When Au3Ni5 (space group I-4m2) (no spin) is calculated with HISS (remark: doubtful: it includes the strain energy of another functional's geometry), the E − E(FM start) is 819.3 meV per Ni atom.